crystal, symmetry, method, average In Bader charge [e], average Sn Bader charge [e], average Bi Bader charge [e]
InSn2Bi, I-42d, r2SCAN+rVV10, 0.16, 0.03, -0.22